First-principles data

Task: estimate the HSE06 on r²SCAN geometries result for MgZnO2 (Pmc21) with Hf on 6.25% of the Mg sites (1.3×10²¹ cm⁻³) (ordered alloy, periodic array of neutral dopants, at the undoped r2SCAN lattice, no spin-orbit coupling) (remark: not checked against measurements).
Answer: Fermi energy measured from the bottom of the conduction band 1.621 eV

Q: What does r2SCAN give for a N_{Sb} center in Al8SbAs7 (F-43m) (alloy with an ordered atomic arrangement)?
A: The Q_Bader(N), q = 0 is -2.47 e.

Q: What does HSE06 on r²SCAN geometries give for an O atom (of a hydroxyl; neighbours Zn at 2.06 Å (which has 4 O), In at 2.28 Å (6 O), In at 2.32 Å (5 O); H at 0.969 Å; 0.97 Å from the defect) at interstitial H (charge -1; as a hydroxyl; nearest metals Zn at 2.4 Å, In at 2.6 Å, In at 2.7 Å, In at 3.0 Å and In at 3.3 Å) in In-Ga-Zn oxide (amorphous, 4:1:1 metal atomic ratio) (remark: such values missed their lab check; a learned potential made the glass; metals trap two of the electrons, and in HSE06 such forms are almost never as stable as charge +1; includes a lasting rearrangement of the glass)?
A: The ¹⁷O NMR quadrupolar coupling parameter C_Q is -5.71 MHz and the asymmetry η_Q of the quadrupole coupling tensor is 0.84.

Q: What does RPBE//rev-vdW-DF2 give for H loss from SiH2Cl2* to give SiHCl2* and H* on the Si-terminated (111) facet of NiSi2 already carrying 15.6 Ni adatoms per nm² (simulation cell of 1.15 nm² in the surface plane) (remark: it binds differently on the clean surface; the top lies below the separated reactants or products)?
A: The transition-state energy relative to that on the clean surface, both referenced to the gas phase is -1.54 eV.

Q: What does PBE0-D3(BJ)//ωB97X-D3(BJ) give for the gas-phase dissociative electron attachment e⁻ + AsCl2(OiPr) → AsCl2 + OiPr⁻ (remark: not checked against measurements)?
A: The E_th (thermochemical, 0 K) is 1.47 eV.

Q: What does r2SCAN give for a molecule of O2 occupying an interstice in an amorphous oxide of In and Zn in the atomic ratio 1:1 (charge 0, as a triplet O2 molecule, with O bonded to In at 2.58 Å, and O bonded to Zn at 2.19 Å) (remark: a learned potential made the glass)?
A: The highest local vibrational mode frequency of the defect (harmonic, frozen host) is 1342 cm-1 and the average Bader charge of those O atoms is -0.16 e.

Q: What does PW6B95-D3(BJ)//ωB97X-D3(BJ) give for the product complex (PC) for the ligand exchange W(CH3)6(g) + BH3(g) → WH(CH3)5(g) + BH2CH3(g) (spin singlet) (remark: not checked against measurements)?
A: The enthalpy change from the free reactants at 298 K is -156.2 kJ/mol.

Q: What does RPBE-D3(0) on r²SCAN+rVV10 geometries give for one Se atom on suspended monolayer hexagonal BN with a tetravacancy of one N and its three bonded neighbours (remark: r2SCAN+rVV10 missed the one such barrier measured; bonds of the sheet break open; the top is no saddle, but the path's highest minimum; only between two bound sites, not for getting free; leaving the opening costs more; partly strain, at r2SCAN+rVV10's lattice constant)?
A: The energy barrier for passing through the sheet from the landing site is 0.00 eV and the crossing barrier through the membrane from the deepest minimum is 0.09 eV.

Task: estimate the r2SCAN result for an O atom (bonded to 1 In and 2 Ga; 3.00 Å from the defect) at an O vacancy with one H 2.6 Å away (charge -1; as H on metal; the missing O was bonded to 3 In; the metals nearest to the vacant site are In at 1.6 Å, In at 2.2 Å, In at 2.5 Å, In at 2.8 Å and Ga at 3.0 Å) in amorphous In-Ga-O with In:Ga = 3:1 (remark: such values missed their lab check; a learned potential made the glass; it may ionize in a larger cell; metals trap two of the electrons, and in HSE06 such forms are almost never as stable as charge +1).
Answer: ¹⁷O NMR quadrupolar coupling parameter C_Q 3.18 MHz and asymmetry η_Q of the quadrupole coupling tensor 0.58

Task: estimate the RPBE//rev-vdW-DF2 result for the reaction CH3CH(CH)N* → CH3C(CH)N* + H* on Co/Si-terminated CoSi2(110).
Answer: E_a from the adsorbed reactant 0.70 eV

Task: estimate the RPBE//rev-vdW-DF2 result for the step Hf(N(CH3)2)4(NH2)* -> Hf(N(CH3)2)4* + NH2* on the Hf/N-terminated HfN(100) slab.
Answer: E_a from the adsorbed reactant 0.94 eV

Task: estimate the HSE06 result for F at an interstitial site in amorphous In-Ga oxide (In:Ga = 1:1 at. ratio) (site where it relaxes to a fluoride ion in the -1 charge state, d(F–In) = 2.18, 2.23, 2.28 Å, E_F = E_C, μ_F = ½E(F2)) (remark: a learned potential made the glass; not checked against measurements; one site in one model).
Answer: formation energy of the defect in the -1 charge state -2.78 eV

Task: estimate the TASK result for interstitial O near the a-Al2O3/a-InGaZnO4 interface (0.5 Å into amorphous InGaZnO4 from interface 2, bonded to 1 O + 1 Zn at charge +2 and to 1 Al + 2 In + 1 Zn at charge -2) (remark: one site in one model; shallow levels aren't counted; includes a wider rearrangement of the stack; its depth differs with its charge).
Answer: most stable defect charge state with the Fermi energy at the amorphous InGaZnO4 valence-band edge 1 e and stable charge state at the CBM of amorphous InGaZnO4 -2 e

Task: estimate the HSE06 ΔSCF on r²SCAN+rVV10 geometries result for a Zr atom (in a molecule with no bond to the surface; bonded to 4 N) of intact adsorbed Zr(NEtMe)4 on α-cristobalite SiO2(101) with 4.9 single silanols per nm² (coverage 0.61 per nm²) (remark: its lab check passed, but had no case like this; its calibration, in a metal, may not carry over; at best metastable, as a reacted form is lower; less sure for a transition metal in a compound).
Answer: Zr 3d5/2 BE (vs. E_vac of the adsorbate-free surface, one-point calibration to experiment) 185.46 eV

Task: estimate the transition-state theory on HSE06-D3(BJ)//r²SCAN+rVV10 result for the reaction O-H* + Ge2H6 → O-GeH3* + GeH4 (first ligand exchange; GeH3 = germyl) on hydroxylated monoclinic HfO2(-111), with 2.3 terminal OH and 2.3 bridging OH per nm² (periodic cell with a 1.31 nm² cross section) (remark: r2SCAN+rVV10 missed its lab check on barriers).
Answer: log10 of the reaction rate per free site (s⁻¹) from the gas phase at 1 Torr and 100 °C -4.2, log10 of the reaction rate per free site (s⁻¹) from the gas phase at 1 Torr and 200 °C -3.2, log10 of the reaction rate per free site (s⁻¹) from the gas phase at 1 Torr and 300 °C -2.6, log10 of the reaction rate per free site (s⁻¹) from the gas phase at 1 Torr and 400 °C -2.1, log10 k for the surface reaction of the adsorbed reactant (k in s⁻¹, 100 °C) -3.4 and log10 k for the surface reaction of the adsorbed reactant (k in s⁻¹, 200 °C) -0.1

Task: estimate the optB86b-vdW on r²SCAN geometries result for dissolved Zr in Ni3Si (Pm-3m) (rich limits set by the pure elements or spontaneous vacancies, ignoring other compounds) (remark: the same calculation in r2SCAN missed its lab check).
Answer: equilibrium activation energy for diffusion by the Ni vacancy mechanism, relative to its most stable site (Ni-rich limit) 4.15 eV and equilibrium activation energy for diffusion by the Ni vacancy mechanism, relative to its most stable site (Si-rich limit) 1.52 eV

Q: What does RPBE on r²SCAN geometries give for Fe diffusion by exchange with a vacancy in RuSi (Pm-3m) (substitutional on the Si site, paired with a Si vacancy, chemical potentials limited by the elemental phases or spontaneous vacancy formation, competing compounds neglected) (remark: the same calculation in r2SCAN missed its lab check; diffusion in real samples may be far faster)?
A: The activation energy of diffusion with equilibrium vacancies, Ru-rich is 2.85 eV and the activation energy of diffusion with equilibrium vacancies, Si-rich is 3.32 eV.

Q: What does PBE0-D3(BJ) on r²SCAN+rVV10 geometries give for one NO molecule in SiO2 (amorphous, Si:OH = 6:1, model formula Si36O75H6) (at one cell's bottleneck, in a ring of 6 Si and 6 O atoms, centred 1.96 Å from the nearest atom of the undisturbed glass, closest contact N to O 2.40 Å) (remark: not checked against measurements; the glass is a bond-switching model; the search can miss sites where the gas takes an electron or reacts)?
A: The permeation energy barrier ΔE_perm (top of the easiest pathway through the glass, with the free gas as zero) is 1.25 eV and the overall diffusion barrier along the optimal minimum-energy path (MEP) through the glass, referenced to the lowest-energy site is 1.55 eV.

Q: What does r2SCAN give for wurtzite AlN with Y on 8.33% of the cation sites, with the dopants filling adjacent basal planes in turn (stress-free, Al44Y4N48 cell, uniform polarization reversal through the layered hexagonal structure)?
A: The half of the polarisation reversal 2P_s along the c-axis is 128.9 μC/cm2.

Q: What does HISS + one-dimensional multiphonon theory with HSE06 coupling give for a v_{B} center in cubic BN (spin state with total moment 3 μB for defect charge 0 and 2 μB for defect charge -1) (remark: the carrier changes its orbital on the way; other routes probably dominate; such values missed their lab check badly, and real capture can be far faster)?
A: The direct NMP hole capture cross section, 300 K, charge state -1 is 4.6e-21 cm².

Q: What does r²SCAN+rVV10 give for a gain peak (mostly the O-H stretch of hydrogen-bonded OH bonded to Sn) in the infrared difference spectrum (after less before, reacting groups only, field normal to the surface, 20 cm-1 line width) of the step O-SnMe3* + H2O → O-SnMe2(OH)* + CH4 (earlier: SnMe4 binds at O-H and loses Me as CH4) on amorphous InGaZnO4 with 6.9 OH/nm² (lateral cell size 1.2 nm²) (remark: such values missed their lab check in r2SCAN+rVV10; one small patch, and a learned potential made the glass; the product may have lower forms)?
A: The harmonic frequency ω is 3417 cm-1.

Task: estimate the PBEsol at r²SCAN's lattice result for W on In's site next to interstitial O in bixbyite In2O3 (Ia-3) (charge +1, C1 symmetry, local vibrational mode: the 3rd highest of 5, mostly of atoms other than the defect's O) (remark: its lab check passed, but had no case like this).
Answer: harmonic frequency ω 666 cm-1

Task: estimate the r2SCAN result for Sn on In's site next to interstitial H in CuAu-I ordered InGaAs2 (P-4m2) (In and Ga in alternate (001) planes (the real alloy is mostly random), charge 0, Cs symmetry, local vibrational mode: the 3rd highest of 3, a bend or wag of H across its bond to Sn).
Answer: fraction of the mode's kinetic energy localized on the defect's H atom 0.98 and angle between the c axis and the displacement of the defect H atom 90 degrees

Task: estimate the G0W0@ωB97X-D3(BJ)//ωB97X-D3(BJ) result for gaseous InCl2(dmae) (name: dichloro(2-dimethylaminoethoxo)indium) (remark: not checked against measurements).
Answer: BE of occupied level 20 (levels counted from the highest, degeneracies grouped) 23.6 eV, BE of occupied level 21 (levels counted from the highest, degeneracies grouped) 24.2 eV, BE of occupied level 22 (levels counted from the highest, degeneracies grouped) 24.3 eV, BE of occupied level 23 (levels counted from the highest, degeneracies grouped) 24.8 eV, BE of occupied level 24 (levels counted from the highest, degeneracies grouped) 25.1 eV and BE of occupied level 25 (levels counted from the highest, degeneracies grouped) 25.3 eV

Task: estimate the r2SCAN result for Ga replacing As near the interface between pseudomorphic In0.5Ga0.5As and the InP(001) substrate (3.8 Å into In0.5Ga0.5As from interface 1, local environment 2 Ga + 2 In) (remark: one site in one model; the same calculation in HSE06 missed its lab check).
Answer: defect effective U parameter centered on charge state 0 0.38 eV and defect effective U parameter centered on charge state -1 0.34 eV

Task: estimate the r²SCAN+rVV10 result for the band of the rock of CH3 bonded to Si (the 2nd highest in wavenumber of 3 such; 3 modes per cell) at the reacting site after the step SiMe3(NMe2) → SiMe3* + NMe2* on bare beta-Si3N4 (0001) (lateral cell size 1.5 nm²) (remark: not checked against measurements; the product may have lower forms).
Answer: surface-normal component of the infrared intensity per cell 24 km/mol

Q: What does RPBE give for diffusion of the interstitial O along the Σ9 (221)[1-10] symmetric tilt grain boundary in CsCl-type RuAl (remark: not checked against measurements)?
A: The activation energy for migration along [1-10] is 1.63 eV, the activation energy for migration along [11-4] is 2.05 eV, the migration barrier along the easiest direction, referenced to bulk is 0.37 eV and the migration barrier in the easiest direction minus the bulk's, plus the segregation energy is -0.91 eV.

Task: estimate the r²SCAN with half a core hole result for an O atom (neighbours In at 2.04 Å (which has 6 O), In at 2.09 Å (6 O), In at 2.18 Å (5 O)) in amorphous In-Ga-O with In:Ga = 2:1 (1 eV broadening applied, energies calibrated with the experimental ZnO peak, for defect-free quenched realization 6 after reorganising to a lower-energy structure) (remark: such values missed their lab check; a learned potential made the glass).
Answer: X-ray absorption onset E_onset at the O K edge (0.25 Mb criterion) 531.23 eV, E_centroid (O K-edge XAS, 528–548 eV) 538.45 eV, O K-edge XAS peak position (1st of 2 peaks) 533.4 eV and absorption peak position E_peak at the O K edge (peak 2 of 2) 540.4 eV

Task: estimate the rev-vdW-DF2//r²SCAN+rVV10 result for the reaction H2O(g) → O(surface) + H2(g) on Nb(110) surface carrying 9.8 adsorbed oxygen atoms per nm², with no termination before adsorption (lateral cell area of 0.92 nm²) (remark: r2SCAN+rVV10 missed its lab check).
Answer: mean ΔE_rxn from zero up to this coverage -2.31 eV

Task: estimate the ωB97M-V//ωB97X-D3(BJ) result for the gas-phase dissociative electron attachment e⁻ + Pt(C2Me2)(CO)2 → Pt(C2Me2)(CO)⁻ + CO (C2Me2: 2-butyne) (remark: not checked against measurements).
Answer: E_th (thermochemical, 0 K) 0.63 eV

Task: estimate the PBE0-D3(BJ)//ωB97X-D3(BJ) result for the insertion RhH(CO)4(g) + SiF2(g) → Rh(SiHF2)(CO)4(g) (remark: the same calculation in ωB97M-V missed its lab check on transition metals' reaction enthalpies).
Answer: 298 K reaction enthalpy -194.6 kJ/mol

Q: What does HSE06 give for Fe on Mg's site in MgO (Fm-3m) (charge -1, spin 3/2, about D2h symmetry, nucleus: O with 5 Mg at 2.00 to 2.08 Å and 1 Fe at 2.23 Å, 2.23 Å from the atom with the most spin, mean of 4 alike)?
A: The oxygen-17 hyperfine interaction tensor eigenvalue closest to zero is -8.98 MHz, the principal component of A(¹⁷O) with the second-largest magnitude is -9.93 MHz, the principal component of A(¹⁷O) with the largest absolute value is -14.5 MHz and the core contribution to the ¹⁷O Fermi contact term is 0.69 MHz.